r2SCAN+rVV10 run on amorphous-phase As2Se3, reaction As-As + HCl → As-Cl + H-As of one molecule with one As-As bond, at one 2.52 Å bond picked as typical, with the attacked As bonded to 2 Se and 1 As, and the leaving As to 2 Se and 1 As at angles of 93° and 106° to the bond, with the molecule beside it, before it reacts (remark: a learned potential made the glass) finished: distance from the attacked As to the leaving As = 2.52 Å, distance from the attacked As to the molecule's Cl = 6.05 Å, distance from the molecule's Cl to the transferred H = 1.33 Å, distance from the leaving As to the transferred H = 5.47 Å